WTaRbO6 (Ima2), temperature: 1200 by PET-MAD → mean linear thermal expansion coefficient from 300 to 1200 K by molecular dynamics with a universal interatomic potential 4.5 ×10⁻⁶ K⁻¹